{"compound": "GaAlSTeSe", "space_group": "P1", "method": "DFT (LDA)", "orientationally averaged effective hole mass (harmonic average) [m₀]": 0.403, "formation energy referenced to the Cc phases of GaAlSSe2 and GaAlSTe2 [meV per atom]": 8.558}